Calculated properties

* SnGeSe2 (Pmc2_1), biaxially strained by -1.5% in the (001) plane: GW (G0W0@PBEsol) calculated smallest direct gap 0.974 eV
* Ga2W3Hf3 (R32), biaxially strained by +1.5% in the (0001) plane: PBE volume 18.1 Å³ per atom
* AlInO3 (P6_3/mmc): HSE06@PBE calculated band gap 3.75 eV
* TiSnS2Se2 (P3m1), biaxially strained by +0.5% in the (0001) plane: rVV10 (remark: without LO-TO splitting) highest zone-center phonon frequency 316 cm⁻¹
* HfCl3 (P6_3/mcm): PBE+D3(BJ) calculated band gap 0.00 eV
* PbSi4C4Sn (P3m1): PET-MAD-S 1.6 (machine-learned potential) bulk modulus 83 GPa
* LiH2N (P4_2/ncm): r2SCAN mean electron effective mass 0.51 electron masses
* AuInAg6S4 (R-3): PBEsol hole mass (harmonic mean over directions) 1.485 m_e